Simulation summary

* ZrSi2 [Cmcm], off-center F on Si's site, the 4c Si site whose nearest neighbor is Si at 2.60 Å: DFT-r2SCAN (remark: not checked against measurements) formation energy relative to that of F's most stable site (extreme Zr-rich limit, where a native defect costs no energy) 0.10 eV, formation energy relative to that of F's most stable site (extreme Si-rich limit, where a native defect costs no energy) 1.10 eV, formation energy relative to that of F's most stable site (chemical potentials midway between their two extremes) 0.10 eV
* reaction in water in which peracetic acid oxidizes the Si–Si bond of SiH(SiH$_{3}$)(OH)–SiH$_{3}$ (a molecular model of silicon), stepwise oxidation mechanism, 3 additional explicit waters, etchant concentration 1 mol/L: ωB97M-V/SMD//B3LYP-D4 (remark: this method missed its lab check; in ωB97M-V/SMD it lies below a neighboring minimum, so is no barrier from that side) Gibbs energy of the first transition state relative to the separated reactants (Si-O forms and 2 H transfers, 25 °C) 70.4 kJ/mol
* amorphous indium gallium zinc oxide with an atomic ratio of In:Ga:Zn = 3:1:2, In atom (bonded to 6 O; 3.87 Å from the defect) at interstitial H (charge -1; as H on metal; nearest metals Ga at 1.7 Å, In at 1.9 Å, Zn at 2.2 Å, Ga at 3.0 Å and In at 3.4 Å): DFT-r2SCAN (remark: such values missed their lab check, which had only other elements; a learned potential made the glass; the structure isn't a minimum in HSE06; usually not the lowest form at this charge) quadrupole coupling C_Q of ¹¹⁵In 179 MHz, field-gradient asymmetry η 0.15
* monoclinic HfO2 [P21/c], Mg on Hf's site next to N on O's site, in its lowest form at each charge: DD-r²SCAN (remark: the supercell may bias an open shell's anisotropy; not checked against measurements) slope of the formation energy with tensile biaxial strain in the (001) plane (charge 0) -1 meV/%, slope of the formation energy with tensile strain under uniaxial stress along [100] (charge 0) -50 meV/%